DFT results

Q: What does transition-state theory on rev-vdW-DF2//r2SCAN+rVV10 give for tetrakis(tert-butoxo)hafnium adsorbed on a full inhibitor layer of butanethiol (bound by BuSH → C4H9S* + ½ H2; 6.1 per nm²), less one molecule per cell, on bare W(110) (1.48 nm² cell, gas at 10 Pa) (remark: not checked against measurements; the reference layer relaxed to a lower form; with estimated vibrations)?
A: The log10 of the equilibrium fractional coverage of the molecular (non-dissociated) precursor state at 250 °C, ignoring its reactions is -9.5.

Q: What does transition-state theory on ωB97M-V//r2SCAN+rVV10 give for bis(ethylcyclopentadienyl)ruthenium adsorbed on a full inhibitor layer of octylphosphonic acid (bound by OctPO3H2 + OH* → PC8H18O3* + H2O; 4.1 per nm²) on amorphous SiO₂ surface bearing 4.1 OH groups per nm² (1.45 nm² cell, gas at 10 Pa) (remark: not checked against measurements; one patch of a glass that a learned potential made; the slab has a lower form; with estimated vibrations)?
A: The log10 of the equilibrium fractional coverage of the molecular (non-dissociated) precursor state at 250 °C, ignoring its reactions is -8.2.

Task: estimate the transition-state theory on rev-vdW-DF2//r2SCAN+rVV10 result for bis(ethylcyclopentadienyl)ruthenium adsorbed on a full inhibitor layer of acetic acid (bound by AcOH + OH* → C2H3O2* + H2O; 3.8 per nm²), less one molecule per cell, on OH-terminated disordered RuO₂ layer on Ru(0001) at 3.8 OH/nm², modelling native ruthenium oxide (1.57 nm² cell, gas at 10 Pa) (remark: not checked against measurements; a better pose may have been missed; its electronic state is in doubt; one patch of a glass that a learned potential made; the reference layer relaxed to a lower form; with estimated vibrations).
Answer: log10 of the equilibrium fractional coverage of the molecular (non-dissociated) precursor state at 250 °C, ignoring its reactions -7.7

Q: What does transition-state theory on rev-vdW-DF2//r2SCAN+rVV10 give for bis(ethylcyclopentadienyl)ruthenium adsorbed on a full inhibitor layer of butanethiol (bound by BuSH → C4H9S* + ½ H2; 5.9 per nm²), less one molecule per cell, on clean Cu(100) (1.01 nm² cell, gas at 10 Pa) (remark: not checked against measurements; crowded by its periodic images; the reference layer relaxed to a lower form; with estimated vibrations)?
A: The log10 of the equilibrium fractional coverage of the molecular (non-dissociated) precursor state at 250 °C, ignoring its reactions is -9.1.

Q: What does transition-state theory on r2SCAN+rVV10 give for tetrakis(dimethylamido)hafnium adsorbed on a full inhibitor layer of dichlorodimethylsilane (bound by SiMe2Cl2 + H* → SiC2H6Cl* + HCl; 3.3 per nm²), less one molecule per cell, on amorphous HfO₂ surface bearing 6.7 OH groups per nm² (1.19 nm² cell, gas at 10 Pa) (remark: not checked against measurements; one patch of a glass that a learned potential made; with estimated vibrations)?
A: The log10 of the equilibrium fractional coverage of the molecular (non-dissociated) precursor state at 250 °C, ignoring its reactions is -8.8.

Q: What does transition-state theory on HSE06-D3(BJ)//r2SCAN+rVV10 give for SiCl4 adsorbed on Si₀.₅Ge₀.₅(100)(2×1) at 1 ML H coverage (one H on each dimer atom) (1.22 nm² cell, gas at 10 Pa) (remark: not checked against measurements; one random arrangement of the alloy)?
A: The log10 of the equilibrium fractional coverage of the molecular (non-dissociated) precursor state at 250 °C, ignoring its reactions is -7.8.

Task: estimate the transition-state theory on rev-vdW-DF2//r2SCAN+rVV10 result for Mo(C6H6)2 adsorbed on a full inhibitor layer of acetylacetone (enol) (bound by Hacac + NH2* → C5H7O2* + NH3; 3.4 per nm²), less one molecule per cell, on a-Si₃N₄ with 4.3 NH₂/nm² and 4.3 NH/nm² (1.16 nm² cell, gas at 10 Pa) (remark: not checked against measurements; a structure isn't fully relaxed; one patch of a glass that a learned potential made; the slab has a lower form; with estimated vibrations).
Answer: log10 of the equilibrium fractional coverage of the molecular (non-dissociated) precursor state at 250 °C, ignoring its reactions -7.4

Q: What does transition-state theory on r2SCAN+rVV10 give for HfI4 adsorbed on a full inhibitor layer of bis(dimethylamino)dimethylsilane (bound by SiMe2(NMe2)2 → SiC6H17N2* + ½ H2; 1.9 per nm²), less one molecule per cell, on clean Ru(0001) (1.57 nm² cell, gas at 10 Pa) (remark: not checked against measurements; with estimated vibrations)?
A: The log10 of the equilibrium fractional coverage of the molecular (non-dissociated) precursor state at 250 °C, ignoring its reactions is 0.0.

Q: What does transition-state theory on r2SCAN+rVV10 give for Mo(CO)6 adsorbed on a full inhibitor layer of hexafluoroacetylacetone (enol) (bound by Hhfac → C5HO2F6* + ½ H2; 2.8 per nm²) on pristine (100) surface of TiN (1.78 nm² cell, gas at 10 Pa) (remark: not checked against measurements; its electronic state is in doubt; with estimated vibrations)?
A: The log10 of the equilibrium fractional coverage of the molecular (non-dissociated) precursor state at 250 °C, ignoring its reactions is -8.9.

Task: estimate the transition-state theory on r2SCAN+rVV10 result for MoCl5 adsorbed on a full inhibitor layer of acetic acid (bound by AcOH + OH* → C2H3O2* + H2O; 3.4 per nm²), less one molecule per cell, on a-WO₃ surface (4.1 OH nm⁻²) representing the native oxide of tungsten (1.46 nm² cell, gas at 10 Pa) (remark: not checked against measurements; one patch of a glass that a learned potential made; with estimated vibrations).
Answer: log10 of the equilibrium fractional coverage of the molecular (non-dissociated) precursor state at 400 °C, ignoring its reactions -5.7

Task: estimate the transition-state theory on r2SCAN+rVV10 result for tetrakis(dimethylamido)hafnium adsorbed on theta-TaN(0001), NH-terminated, with NH filling all sites of the next N layer (0.89 nm² cell, gas at 10 Pa) (remark: not checked against measurements; a structure isn't fully relaxed).
Answer: log10 of the equilibrium fractional coverage of the molecular (non-dissociated) precursor state at 250 °C, ignoring its reactions -7.1

Q: What does transition-state theory on HSE06-D3(BJ)//r2SCAN+rVV10 give for tetrakis(dimethylamido)hafnium adsorbed on a full inhibitor layer of 3-hexyne (bound by hexyne + H* → C6H11*; 2.7 per nm²), less one molecule per cell, on amorphous MoO3 with 4.1 OH per nm² (a model of molybdenum's native oxide) (1.46 nm² cell, gas at 10 Pa) (remark: not checked against measurements; one patch of a glass that a learned potential made; with estimated vibrations)?
A: The log10 of the equilibrium fractional coverage of the molecular (non-dissociated) precursor state at 250 °C, ignoring its reactions is -7.3.